First-principles data

Within HSE06 on r2SCAN+rVV10 geometries, perovskite-type SrTiO3 in which hafnium replaces 1 of the titanium atoms in 8 formula units (unstressed) (remark: not checked against measurements) is found to have a formation energy relative to 0.875 perovskite SrTiO3 + 0.125 perovskite SrHfO3 of 36.7 meV per formula unit.